According to TPSS, MnTe2 [Cmce] has a magnetization M of 1.1 μ_B/atom.